| Compound | Space group | Case | Functional | Remark | Result |
|---|---|---|---|---|---|
| zinc gallium oxide | Imma, No. 74 | Cl atom occupying an O lattice site, Wyckoff 8i, x = 0.24, y = 0.25, z = 1.0, growth conditions giving the defect its lowest formation energy | r2SCAN with HSE06 band edges | further charges may be stable | formation energy at the VBM for charge state +1 -0.62 eV |
| VBr₂Cl | Cmcm, No. 63 | - | r2SCAN+SOC | - | magnetic anisotropy constant K 0.40 MJ/m³; anisotropy energy E_ani 0.27 meV per magnetic atom |